Simulation summary

1. rhombohedral GaAl$_4$P$_2$As$_3$(11$\bar{2}$0) surface [R3m], 7.9 Å thick film: r2SCAN+SOC electron affinity 4.15 eV
2. magnesium aluminium oxide spinel, molybdenum replacing aluminum, substituted fraction x = 1/16: TASK (remark: doubtful: differences from other cells or methods may come from unequal k-meshes, smearings or other settings) largest spin moment on one atom 2.600 μB
3. orthorhombic PbCdSn$_2$Te$_3$Se [Pmmm]: DFT-HSE06 calculated band gap 0.00 eV
4. monoclinic Ag$_2$AsS$_3$ [Cm], tellurium replacing sulfur (next to 2 Ag and 2 As), substituted fraction x = 1/15: r2SCAN+SOC density of states within about 0.4 eV of the Fermi level 0.229 states/eV per atom